Formula	Symmetry	System	Method	Remark	Net p spin on the atom (in its PAW sphere) [electrons]
α-quartz SiO2	P3221	Al on Si's site next to interstitial H, charge +1, spin 1/2, about C1 symmetry, nucleus: O with 1 Si at 1.67 Å and 1 Al at 1.76 Å, with the most spin	HSE	HSE06, which gave the structure, may spread the hole too far	0.491